First-principles data

With HSE, we obtain for diffusion of interstitial Fe in 4H-SiC (path: the lowest for long-range travel within one plane, charge 0) (remark: a rival form or path lies close; the supercell may bias an open shell's anisotropy; not checked against measurements) a minimum eigenvalue of ΔPij = Pij(saddle) − ⟨Pij(ground state)⟩, averaged over orientations, P being the elastic dipole tensor (positive for expansion) of -3.3 eV, an intermediate principal component of the activation elastic dipole, saddle point minus orientation-averaged ground state (positive if it expands the crystal) of 7.3 eV and a max. principal value of the migration dipole tensor, transition state minus orientational average of the ground state (> 0 for expansion) of 18.5 eV.